- Nb2Mo3 (C2/m), (100) surface plane, 6.5 Å film: r²SCAN+SOC (remark: doubtful: it includes the strain energy of another functional's geometry) surface energy 3.25 J/m2
- TiGeSi (Fdd2), (100) surface plane, 3.7 Å film: DFT-LDA (remark: doubtful: it includes the strain energy of another functional's geometry) surface energy 1.95 J/m2
- PbF2 (P41212), (001) surface, 12.1 Å film: optB86b-vdW (remark: doubtful: it includes the strain energy of another functional's geometry) surface energy 0.46 J/m2
- V2MnCoSb2 (R3m), (11-20) surface, 6.2 Å film: DFT (PBE) (remark: doubtful) surface energy 1.81 J/m2
- chalcopyrite ZnSnP2, (110) surface plane, 6.0 Å film: vdW-DF-cx surface energy 0.96 J/m2
- alpha-CTa2 (P-3m1), (11-20) surface plane, 7.7 Å film: DFT (PBEsol) surface energy 3.80 J/m2
- ScTlS2 (P63/mmc), (11-20) surface, 3.7 Å film: DFT-LDA (remark: doubtful: it includes the strain energy of another functional's geometry) surface energy 0.57 J/m2
- Li2Mg4CoAu (R-3m), (11-20) surface plane, 11.3 Å film: r2SCAN meta-GGA surface energy 0.99 J/m2
- HfNb2CN2 (Immm), (001) surface plane, 14.1 Å film: DFT (PBE) (remark: doubtful: it includes the strain energy of another functional's geometry) surface energy 1.98 J/m2
- MgCuAs (P4/nmm), (001) surface plane, 12.6 Å film: RPBE (remark: doubtful: it includes the strain energy of another functional's geometry) surface energy 0.46 J/m2
- ordered Hf0.5Zr0.5O2 (I-4m2), (100) surface plane, 4.0 Å film: DFT (PBE) surface energy 0.81 J/m2
- L10 NiFe, (110) surface plane, 5.3 Å film: EAM (force field) surface energy 1.70 J/m2